First-principles data

compound & symmetry & functional & resistivity from phonons at 300 K (in the basal plane) [μΩ cm] & resistivity from phonons at 300 K (along c) [μΩ cm] & electron-phonon coupling constant λ & electrons' mean free path at 300 K [nm] \\
\hline
YNbGa & P4/nmm & r2SCAN & 19.31 & 118.8 & 0.296 & 7.704 \\